{"formula": "SrCuIrGe2", "sg": "I-4m2", "xc": "DFT (PBEsol)", "density [g/cm³]": 8.781, "mean distance to the nearest neighbour [Å]": 2.613, "lattice constant a [Å]": 4.174, "lattice constant c [Å]": 10.61, "mean distance from the Cu site to its 4 nearest neighbours [Å]": 2.454}
{"formula": "TaNbN2", "sg": "Pmm2", "xc": "HSE06 hybrid DFT", "density of states within about 0.2 eV of the Fermi level [states/eV per atom]": 0.025}